Simulation summary

With r²SCAN, we obtain for Cu4MnSi2S7 in C2 (at 600 K) a κ_ph of 2.1 W/m-K, a lattice thermal conductivity without isotope scattering of 2.1 W/m-K, a lattice thermal conductivity including grain-boundary scattering (100 nm grains) of 1.3 W/m-K, a lattice thermal diffusivity (D_lat) of 0.95 mm²/s, a constant-volume heat capacity of 2.23 MJ/(m³ K) and a heat-capacity-weighted mean anharmonic linewidth relative to frequency (%) of 7.2.